DFT results

When tetragonal Ga$_2$NbPO$_8$ (P$\bar{4}$, No. 81) is calculated with revTPSS, the electron effective mass is 1.66 m_e.

When a neutral Pt vacancy in WCr2PtN (P4/mmm) (40-atom cell) is calculated with HSE06, the net spin moment of the cell is 0.010 μB and the largest spin moment on one atom is 2.685 μB.

When the (10-10) surface of Co2AuCuSn4 (P-3m1) (3.5 Å film) is calculated with HSE06, the work function is 4.57 eV.

We ran r²SCAN on NiAs-type AlAs (P6$_3$/mmc, No. 194) and found that its density of states within about 0.4 eV of the Fermi level is 0.190 states/eV per atom.

When a neutral Co antisite on the Al site (next to 3 Al, 12 Co and 1 Nb) in trigonal TaNbCo$_8$Al$_2$ (P3m1, No. 156) (36-atom simulation cell) is calculated with r²SCAN, the mean outward shift of the defect site's first shell of neighbours is -0.026 Å and the largest shift of a host atom is 0.138 Å.

We ran AM05 on substitutional Ga on the Zn site in LiNbO3-type ZnGeO$_3$ (R3c, No. 161) (on 1 of 8 sublattice sites) (remark: doubtful: it includes the strain energy of another functional's geometry) and found that its substitution energy is 0.03 eV.

We ran HSE06 on rhombohedral Y$_8$GeP$_3$Te$_4$ (R$\bar{3}$m, No. 166) and found that its density of states within about 0.4 eV of the Fermi level is 0.278 states/eV per atom.

We ran HSE06 on a (100)-oriented surface of tetragonal MoNi$_2$Si$_2$ (P4/mbm, No. 127) (t$_{film}$ = 16.8 Å) and found that its work function is 5.25 eV.

When substitutional Bi on the Ti site in tetragonal Ag$_4$TiTe$_4$ (I$\bar{4}$2m, No. 121) (on 1 of 4 sublattice sites) is calculated with vdW-DF-cx, the calculated widest gap near the Fermi level is 0.959 eV and the calculated gap between filled and empty levels is 0.000 eV.

When substitutional Fe on the Ru site in tetragonal Sc$_3$RuAl$_2$ (P4/mmm, No. 123) (on 1 of 4 sublattice sites) is calculated with HSE12, the density of states within about 0.4 eV of the Fermi level is 0.242 states/eV per atom.

We ran HSE06 on a (100)-oriented surface of orthorhombic MnCr$_2$TaO$_8$ (Cmmm, No. 65) (t$_{film}$ = 9.5 Å) (remark: not the ground state) and found that its largest spin moment on one atom is 3.521 μB.

We ran BEEF-vdW on the neutral O vacancy (next to 2 Fe and 1 Hf) in orthorhombic PbFe$_2$HfO$_6$ (Amm2, No. 38) (30-atom simulation cell) (remark: not the ground state) and found that its calculated widest gap near the Fermi level is 0.304 eV and its calculated gap between filled and empty levels is 0.304 eV.

When the (11-20) surface of Nb2Ru (P-3m1) (9.0 Å film) is calculated with MS-PBEl (remark: doubtful: it includes the strain energy of another functional's geometry), the surface energy is 2.55 J/m2.

We ran HSE06 on a (110)-oriented surface of tetragonal Y$_5$Bi$_4$Se (I4/m, No. 87) (t$_{film}$ = 13.7 Å) and found that its calculated band gap is 0.00 eV.

When substitutional Si on the Bi site in monoclinic ScBi$_2$AlO$_6$ (P2$_1$/c, No. 14) (on 1 of 8 sublattice sites) is calculated with HISS, the calculated widest gap near the Fermi level is 2.119 eV, the calculated gap between filled and empty levels is 1.888 eV and the net spin moment of the cell is 1 μB.

We ran AM05 on substitutional Al on the C site (site 1 of 2) in rhombohedral Si$_6$C (R3m, No. 160) (on 1 of 8 sublattice sites) and found that its density of states within about 0.4 eV of the Fermi level is 0.137 states/eV per atom.

We ran N12 on substitutional Se on the Cl site (2-fold site) in triclinic H$_4$CdCN$_2$OCl$_2$ (P$\bar{1}$, No. 2) (on 1 of 8 sublattice sites) and found that its net spin moment of the cell is 1 μB and its largest spin moment on one atom is 0.404 μB.

When the (010) surface of Mg8Ag2In (Imm2) (21.3 Å film) is calculated with PBEsol, the calculated band gap is 0.00 eV.

When the neutral Hg vacancy in tetragonal CdHg$_2$S$_3$ (I$\bar{4}$m2, No. 119) (30-atom supercell, elemental reference states) is calculated with PBEsol, the formation energy is 2.64 eV.

When tetragonal BaSiN$_2$ (I$\bar{4}$2d, No. 122) is calculated with HSE06, the median energy of the optical transitions is 8.706 eV.

We ran r²SCAN on substitutional Sb on the Nb site (site 1 of 2) in a sheet of Nb$_2$Se$_3$ (on 1 of 14 sublattice sites) and found that its mean distance from the doped site to its 6 nearest neighbours is 2.889 Å.

When substitutional Si on the As site (site 3 of 3) in orthorhombic Al$_7$P$_2$As$_5$ (Imm2, No. 44) (on 1 of 10 sublattice sites) is calculated with PBEsol+SOC, the calculated widest gap near the Fermi level is 0.734 eV and the calculated gap between filled and empty levels is 0.000 eV.

We ran r2SCAN+SOC on the neutral W vacancy (next to 5 Mo and 3 W) in rhombohedral W$_4$Mo$_3$ (R3m, No. 160) (supercell of 28 atoms, under molybdenum-rich conditions) (remark: doubtful: it includes the strain energy of another functional's geometry) and found that its formation energy is 3.38 eV.

When rhombohedral Y$_5$Sc$_3$Sb$_8$ (R$\bar{3}$m, No. 166) is calculated with HSE06, the calculated gap between filled and empty levels is 0.000 eV.

We ran r2SCAN+SOC on tetragonal MgYAg$_2$ (P4/mmm, No. 123) and found that its volume is 21.1 Å³/atom.

We ran r²SCAN on the neutral Se vacancy (4-fold site) in tetragonal Ti$_4$MnSe$_8$ (I$\bar{4}$m2, No. 119) (26-atom supercell, elemental reference states) (remark: doubtful) and found that its formation energy is 2.05 eV.

We ran PBEsol on HfTi3As2P2 (P3m1) and found that its bulk modulus is 142 GPa.

When Sr substituting for K (14-fold site) in K5PdO2I (P4/mmm) (1 in 20) is calculated with r2SCAN+SOC, the substitution energy is -0.48 eV.

When a (110)-oriented surface of tetragonal Ag$_5$Al$_4$ (I4/mmm, No. 139) (t$_{film}$ = 12.3 Å) is calculated with HISS (remark: doubtful: it includes the strain energy of another functional's geometry), the surface energy is 0.94 J/m2.

We ran SG4 on Pb substituting for Sn in L12 Pt3Sn (Pm-3m) (1 in 8) and found that its density of states within about 0.4 eV of the Fermi level is 0.354 states/eV per atom.

We ran HISS+SOC on a (010)-oriented surface of monoclinic Rb$_2$SnZn$_2$Te$_4$ (C2/m, No. 12) (t$_{film}$ = 8.9 Å) and found that its electron affinity is 2.66 eV.

We ran r²SCAN on Ta substituting for Hf in K2PbHfSe4 (P2/m) (1 in 4) and found that its lattice constant a is 7.445 Å, its lattice constant b is 4.099 Å, its lattice constant c is 7.861 Å, its mean distance from the doped site to its 6 nearest neighbours is 2.682 Å and its change in volume per atom is -0.657 %.